Simulation summary

| compound | system | theory | remark | result |
|---|---|---|---|---|
| rutile TiO2 with 1 Ca for Ti and 2 interstitial H in 16 formula units | lowest arrangement found, stress-free, space group P1, the ideal rutile cell's axes a ≤ b | PBEsol on r2SCAN+rVV10 geometries | not checked against measurements; the rutile cell can't hold a distortion that may lower it | mean O Born charge Z* parallel to a -2.87 e; avg. O Born effective charge (BEC, bb component) -2.89 e; avg. O Born effective charge (BEC, cc component) -3.44 e; mean H Born charge Z* parallel to a 0.80 e; avg. H Born effective charge (BEC, bb component) 0.51 e; avg. H Born effective charge (BEC, cc component) 0.42 e |
| rutile TiO2 with 2 Ga for Ti and 1 O vacancy in 8 formula units | lowest arrangement found, (110) film at 0% biaxial strain, space group Cm, the ideal rutile cell's axes a ≤ b | PBEsol on r2SCAN+rVV10 geometries | not checked against measurements; for one orientation of the dopants | mean O Born charge Z* parallel to a -2.75 e; avg. O Born effective charge (BEC, bb component) -2.75 e; avg. O Born effective charge (BEC, cc component) -3.19 e |
| anatase polymorph of TiO2 doped substitutionally with 1 La (for Ti) and interstitially with 1 H per 16 formula units | lowest-energy config. found, stress = 0, SG Pm, ideal anatase axes a ≤ b | PBEsol on r2SCAN+rVV10 geometries | not checked against measurements | mean O Born charge Z* parallel to a -3.10 e; avg. O Born effective charge (BEC, bb component) -3.05 e; avg. O Born effective charge (BEC, cc component) -2.72 e; mean H Born charge Z* parallel to a 0.67 e; avg. H Born effective charge (BEC, bb component) 0.42 e; avg. H Born effective charge (BEC, cc component) 0.38 e |
| Ruddlesden–Popper (RP) compound Sr5Ti4O13 | stress-free, space group Ccce, the ideal Ruddlesden-Popper cell's axes a ≤ b | PBEsol on r2SCAN+rVV10 geometries | not checked against measurements | mean O Born charge Z* parallel to a -3.16 e; avg. O Born effective charge (BEC, bb component) -3.16 e; avg. O Born effective charge (BEC, cc component) -2.99 e |
| rutile-structured TiO2 with 2 aluminum substituted for titanium and 1 missing oxygen atom per 16 formula units | epitaxial (110) film at a biaxial strain of +2%, most stable of the arrangements tested, Cm phase, in the ideal rutile frame with a ≤ b | PBEsol on r2SCAN+rVV10 geometries | not checked against measurements; the rutile cell can't hold a distortion that may lower it; for one orientation of the dopants | mean O Born charge Z* parallel to a -2.70 e; avg. O Born effective charge (BEC, bb component) -2.70 e; avg. O Born effective charge (BEC, cc component) -3.28 e |
| rutile TiO2 with 1 La for Ti and 1 F for O in 16 formula units | lowest arrangement found, stress-free, space group Cm, the ideal rutile cell's axes a ≤ b | PBEsol on r2SCAN+rVV10 geometries | not checked against measurements; the rutile cell is partly reconstructed; the rutile cell can't hold a distortion that may lower it | mean O Born charge Z* parallel to a -2.88 e; avg. O Born effective charge (BEC, bb component) -2.93 e; avg. O Born effective charge (BEC, cc component) -3.50 e; mean F Born charge Z* parallel to a -1.73 e; avg. F Born effective charge (BEC, bb component) -1.45 e; avg. F Born effective charge (BEC, cc component) -2.02 e |
| perovskite SrTiO3 with 1 Al for Ti and 1 Nb for Ti in 4 formula units | lowest arrangement found, stress-free, space group P4/m, pseudocubic axes a ≤ b ≤ c | PBEsol on r2SCAN+rVV10 geometries | not checked against measurements | mean O Born charge Z* parallel to a -2.92 e; avg. O Born effective charge (BEC, bb component) -2.92 e; avg. O Born effective charge (BEC, cc component) -2.94 e |
| (110) MgO/CaO superlattice in the rock-salt structure | 3 and 1 cation planes in turn, stress-free, space group Pmmm, pseudocubic axes a ≤ b | PBEsol on r2SCAN+rVV10 geometries | not checked against measurements | mean O Born charge Z* parallel to a -2.09 e; avg. O Born effective charge (BEC, bb component) -2.09 e; avg. O Born effective charge (BEC, cc component) -2.13 e |
| a (001) superlattice of rutile TiO2 and ZrO2 | 5 and 1 cation planes in turn, stress-free, space group Cmcm, the ideal rutile cell's axes a ≤ b | PBEsol on r2SCAN+rVV10 geometries | not checked against measurements; the rutile cell can't hold a distortion that may lower it | mean O Born charge Z* parallel to a -2.99 e; avg. O Born effective charge (BEC, bb component) -2.99 e; avg. O Born effective charge (BEC, cc component) -3.63 e |
| rutile-based superlattice of TiO2 and GeO2 layered parallel to the (110) plane | 1 and 3 cation planes in turn, stress-free, space group Pmmm, the ideal rutile cell's axes a ≤ b | PBEsol on r2SCAN+rVV10 geometries | not checked against measurements | mean O Born charge Z* parallel to a -2.29 e; avg. O Born effective charge (BEC, bb component) -2.29 e; avg. O Born effective charge (BEC, cc component) -2.62 e |
| perovskite SrTiO3 | (001) film clamped to the lattice of LaNiO3, space group I4cm, pseudocubic axes a ≤ b | PBEsol on r2SCAN+rVV10 geometries | not checked against measurements | mean O Born charge Z* parallel to a -3.24 e; avg. O Born effective charge (BEC, bb component) -3.24 e; avg. O Born effective charge (BEC, cc component) -2.87 e |
| (Ga, Sb) co-doped anatase TiO2 (4 Ga_Ti + 4 Sb_Ti in 8 f.u.) | lowest-energy configuration in the search, zero-stress geometry, symmetry P2/c, a ≤ b along the parent anatase axes | PBEsol on r2SCAN+rVV10 geometries | not checked against measurements | mean O Born charge Z* parallel to a -2.04 e; avg. O Born effective charge (BEC, bb component) -2.04 e; avg. O Born effective charge (BEC, cc component) -2.01 e |
| rutile cell of 16 TiO2 formula units with substitution of 1 Ba for Ti and 2 F for O | energetically most favorable arrangement found, stress-free (P1), referred to the ideal rutile cell with a ≤ b | PBEsol on r2SCAN+rVV10 geometries | not checked against measurements; the rutile cell is partly reconstructed; the rutile cell can't hold a distortion that may lower it | mean O Born charge Z* parallel to a -2.83 e; avg. O Born effective charge (BEC, bb component) -2.78 e; avg. O Born effective charge (BEC, cc component) -3.38 e; mean F Born charge Z* parallel to a -1.61 e; avg. F Born effective charge (BEC, bb component) -1.68 e; avg. F Born effective charge (BEC, cc component) -2.07 e |
| rutile cell of 8 TiO2 formula units with substitution of 1 P for Ti and 1 N for O | energetically most favorable arrangement found, stress-free (P1), referred to the ideal rutile cell with a ≤ b | PBEsol on r2SCAN+rVV10 geometries | not checked against measurements | mean O Born charge Z* parallel to a -2.57 e; avg. O Born effective charge (BEC, bb component) -2.73 e; avg. O Born effective charge (BEC, cc component) -3.45 e; mean N Born charge Z* parallel to a -2.83 e; avg. N Born effective charge (BEC, bb component) -3.57 e; avg. N Born effective charge (BEC, cc component) -2.97 e |
| Ruddlesden-Popper Ba2HfO4 | (001) film at +2% biaxial strain, space group I4/mmm, the ideal Ruddlesden-Popper cell's axes a ≤ b | PBEsol on r2SCAN+rVV10 geometries | not checked against measurements; functionals give different space groups | mean O Born charge Z* parallel to a -2.66 e; avg. O Born effective charge (BEC, bb component) -2.66 e; avg. O Born effective charge (BEC, cc component) -2.81 e |
| rutile cell of 8 TiO2 formula units with 2 Ti replaced with Y and 2 H inserted interstitially | lowest arrangement found, stress-free, space group Ima2, the ideal rutile cell's axes a ≤ b | PBEsol on r2SCAN+rVV10 geometries | not checked against measurements | mean O Born charge Z* parallel to a -2.70 e; avg. O Born effective charge (BEC, bb component) -2.70 e; avg. O Born effective charge (BEC, cc component) -2.99 e; mean H Born charge Z* parallel to a 0.53 e; avg. H Born effective charge (BEC, bb component) 0.53 e; avg. H Born effective charge (BEC, cc component) 0.38 e |
| rutile TiO2 with 1 Mg for Ti and 1 O vacancy in 8 formula units | lowest arrangement found, (110) film clamped to the lattice of MoO2, space group P1, the ideal rutile cell's axes a ≤ b | PBEsol on r2SCAN+rVV10 geometries | not checked against measurements; for one orientation of the dopants | mean O Born charge Z* parallel to a -2.47 e; avg. O Born effective charge (BEC, bb component) -2.46 e; avg. O Born effective charge (BEC, cc component) -3.09 e |
| Si-substituted anatase TiO2 (3 Si on Ti sites per 8 formula units) | SG P2, 1 SQS cell, unstressed, ideal-anatase axes a ≤ b | PBEsol on r2SCAN+rVV10 geometries | not checked against measurements | mean O Born charge Z* parallel to a -2.64 e; avg. O Born effective charge (BEC, bb component) -2.64 e; avg. O Born effective charge (BEC, cc component) -2.48 e |
| rutile cell of 8 TiO2 formula units with substitution of 1 Ta for Ti and 1 N for O | lowest-energy config. found, stress = 0, SG Cm, ideal rutile axes, a ≤ b | PBEsol on r2SCAN+rVV10 geometries | not checked against measurements | mean O Born charge Z* parallel to a -3.08 e; avg. O Born effective charge (BEC, bb component) -3.08 e; avg. O Born effective charge (BEC, cc component) -3.67 e; mean N Born charge Z* parallel to a -3.73 e; avg. N Born effective charge (BEC, bb component) -3.73 e; avg. N Born effective charge (BEC, cc component) -4.13 e |
| Be-alloyed rock-salt MgO containing 2 Be in place of Mg per 16 formula units | (111) layer, ε_biaxial = -2%, one quasi-random configuration, SG P1, pseudocubic setting with a ≤ b ≤ c | PBEsol on r2SCAN+rVV10 geometries | not checked against measurements | mean O Born charge Z* parallel to a -1.96 e; avg. O Born effective charge (BEC, bb component) -1.96 e; avg. O Born effective charge (BEC, cc component) -1.96 e |
| rutile-structured TiO2 with 1 calcium substituted for titanium and 1 missing oxygen atom per 12 formula units | lowest-energy configuration found, zero stress, space group Pm, axes of the ideal rutile cell with a ≤ b | PBEsol on r2SCAN+rVV10 geometries | not checked against measurements; the rutile cell is partly reconstructed; the rutile cell can't hold a distortion that may lower it | mean O Born charge Z* parallel to a -2.82 e; avg. O Born effective charge (BEC, bb component) -2.82 e; avg. O Born effective charge (BEC, cc component) -3.34 e |
| Te-substituted anatase TiO2 (3 Te on Ti sites per 8 formula units) | SG P1, 1 SQS cell, unstressed, ideal-anatase axes a ≤ b | PBEsol on r2SCAN+rVV10 geometries | not checked against measurements; the anatase cell is partly reconstructed | mean O Born charge Z* parallel to a -2.58 e; avg. O Born effective charge (BEC, bb component) -2.55 e; avg. O Born effective charge (BEC, cc component) -2.79 e |
| anatase TiO2:Al (4 Al replacing Ti, 2 O vacancies, 12-formula-unit cell) | SG P1, 1 SQS cell, unstressed, ideal-anatase axes a ≤ b | PBEsol on r2SCAN+rVV10 geometries | not checked against measurements | mean O Born charge Z* parallel to a -2.47 e; avg. O Born effective charge (BEC, bb component) -2.17 e; avg. O Born effective charge (BEC, cc component) -2.39 e |
| Si-doped rutile TiO2 (1 Si replacing Ti in 8 formula units) | C2/m phase in a (001) film, misfit strain u_m = -2%, referred to ideal rutile axes a ≤ b | PBEsol on r2SCAN+rVV10 geometries | not checked against measurements | mean O Born charge Z* parallel to a -2.99 e; avg. O Born effective charge (BEC, bb component) -2.99 e; avg. O Born effective charge (BEC, cc component) -3.47 e |
| (Mg, Ta) co-doped anatase TiO2 (4 Mg_Ti + 8 Ta_Ti in 12 f.u.) | lowest-energy configuration in the search, zero-stress geometry, symmetry P-1, a ≤ b along the parent anatase axes | PBEsol on r2SCAN+rVV10 geometries | not checked against measurements | mean O Born charge Z* parallel to a -2.50 e; avg. O Born effective charge (BEC, bb component) -2.65 e; avg. O Born effective charge (BEC, cc component) -2.29 e |
| perovskite-phase SrSnO3 | Pnma phase, (001) film biaxially strained by +3%, pseudocubic setting with a ≤ b | PBEsol on r2SCAN+rVV10 geometries | not checked against measurements | mean O Born charge Z* parallel to a -2.31 e; avg. O Born effective charge (BEC, bb component) -2.31 e; avg. O Born effective charge (BEC, cc component) -2.22 e |
| Ruddlesden–Popper (RP) compound Sr2ZrO4 | (001) thin film, +2% in-plane biaxial strain, P42/ncm, ideal Ruddlesden-Popper setting with a ≤ b | PBEsol on r2SCAN+rVV10 geometries | not checked against measurements | mean O Born charge Z* parallel to a -2.62 e; avg. O Born effective charge (BEC, bb component) -2.62 e; avg. O Born effective charge (BEC, cc component) -2.56 e |
| Ruddlesden–Popper (RP) compound Ca2ZrO4 | stress-free, space group Pbca, the ideal Ruddlesden-Popper cell's axes a ≤ b | PBEsol on r2SCAN+rVV10 geometries | not checked against measurements | mean O Born charge Z* parallel to a -2.58 e; avg. O Born effective charge (BEC, bb component) -2.58 e; avg. O Born effective charge (BEC, cc component) -2.47 e |
| perovskite-phase AgNbO3 | relaxed to zero stress, P21/c symmetry, referred to the pseudocubic cell with a ≤ b ≤ c | PBEsol on r2SCAN+rVV10 geometries | not checked against measurements | mean O Born charge Z* parallel to a -3.29 e; avg. O Born effective charge (BEC, bb component) -3.29 e; avg. O Born effective charge (BEC, cc component) -3.08 e |
| Ruddlesden-Popper Sr2TiO4 | (001) film at +3% biaxial strain, space group Fmm2, the ideal Ruddlesden-Popper cell's axes a ≤ b | PBEsol on r2SCAN+rVV10 geometries | not checked against measurements; functionals give different space groups | mean O Born charge Z* parallel to a -2.76 e; avg. O Born effective charge (BEC, bb component) -2.76 e; avg. O Born effective charge (BEC, cc component) -2.69 e |
| anatase TiO2 with 2 Ga for Ti and 2 interstitial Li in 8 formula units | lowest arrangement found, stress-free, space group P-1, the ideal anatase cell's axes a ≤ b | PBEsol on r2SCAN+rVV10 geometries | not checked against measurements | mean O Born charge Z* parallel to a -2.97 e; avg. O Born effective charge (BEC, bb component) -2.84 e; avg. O Born effective charge (BEC, cc component) -2.59 e; mean Li Born charge Z* parallel to a 0.98 e; avg. Li Born effective charge (BEC, bb component) 0.98 e; avg. Li Born effective charge (BEC, cc component) 1.07 e |
| anatase-phase TiO2 with tantalum substituting for 4 of the titanium atoms and 1 titanium vacancy in 16 formula units | lowest-energy configuration in the search, zero-stress geometry, symmetry P-4m2, a ≤ b along the parent anatase axes | PBEsol on r2SCAN+rVV10 geometries | not checked against measurements | mean O Born charge Z* parallel to a -3.13 e; avg. O Born effective charge (BEC, bb component) -3.13 e; avg. O Born effective charge (BEC, cc component) -2.72 e |